First-principles data

r²SCAN predicts that LaPt3B (No. 99) has a net magnetization of 0.00 μB per atom. r²SCAN gives Nd2PdPtO5 (No. 6) a bulk modulus K of 156 GPa. r²SCAN gives CsHgGaSe3 (C2/c) (temperature: 300) a phonon thermal conductivity κ_ph in the direction where it is highest, from the Boltzmann equation with r2SCAN at 300 K of 0.64 W/(m·K), an average lattice thermal conductivity κ_L at 300 K without isotope scattering (Boltzmann transport equation, r2SCAN) of 0.52 W/(m·K), a four-phonon scattering rate of heat-carrying phonons normalized to their total rate at 300 K (Boltzmann equation, r2SCAN functional) of 18.1 %, a phonon MFP at 50% of cumulative κ_L at 300 K from the Boltzmann transport equation with r2SCAN of 11.6 nm, a lattice thermal conductivity κ_a at 300 K from r2SCAN BTE calculations of 0.64 W/(m·K) and a r2SCAN lattice thermal conductivity κ_L in the b direction at 300 K from the phonon Boltzmann equation of 0.64 W/(m·K). r²SCAN predicts that UMnC2 (No. 129) has a crystallographic density D_x of 11.08 g/cm3, an energy relative to competing phases of 16 meV per atom, a cohesive energy (E_coh) of 6.18 eV atom⁻¹ and a total DOS at the Fermi energy of 0.32 per eV per atom. PBEsol predicts that ZrSn2O6 (No. 136) has a G-modulus of 89 GPa and a Young's modulus of elasticity of 232 GPa. r²SCAN gives titania-OI a bulk modulus K of 234 GPa. When TiO2 (rutile, P42/mnm) is measured, the bulk modulus is 216 GPa (298 K). a model fitted to full electron-phonon transport (PBEsol, on bands fitted to HSE06's) gives CsNdO2 (No. 194) (carriers: electrons) a highest direction-averaged electron power factor (PF), modelled by a fit to full matrix elements of 5.6 μW/(cm K²). r²SCAN+U gives Ni2Mn2Cr2O9 (No. 165) a formation energy from the elements of -1.86 eV atom⁻¹. r²SCAN gives LaNi2As2 (I4/mmm) an electron mean free path–resistivity product λρ_0 of 13.9 10⁻¹⁶ Ω m², a (ρλ)_min (best transport axis) of 12.2 10⁻¹⁶ Ω m², a ρ_0λ along the worst transport axis of 14.9 10⁻¹⁶ Ω m² and a net transport spin polarization along the majority-spin direction of 0.00 %. r²SCAN+rVV10 predicts that SrGeSF (No. 166) has a G-modulus of 28 GPa and a Young's modulus of elasticity of 73 GPa. r²SCANh gives DyScSe3 (No. 62) (remark: 4f levels left out) a calculated VBM–CBM gap of 2.21 eV. DD-r²SCANH with spin-orbit coupling predicts that quadruple perovskite PbHg3Ti4O12 (No. 204) has a DD-r²SCANH direct–fundamental gap difference E_g,dir − E_g of 0.00 eV. r²SCAN+rVV10 gives In3Te4 (R-3m) a bulk modulus K of 34 GPa. r²SCAN gives LaAu3In2 (No. 194) a width of the hyperbolic energy window of 0.00 eV, a CIELAB chroma C*_ab of 1, a L* colour parameter of 86, an a* (+ red, − green) of 0.00, a b* component in CIE L*a*b* color space of -1 and a lowest plasma energy ħω_p over all polarisations of 3.12 eV. r²SCAN gives the (110) surface of Zr4BeB7 (Cmm2) a γ_surf of 3.09 J/m². r²SCAN predicts that La3MnN5 (No. 140) has a volume per atom of 14.7 Å3/atom.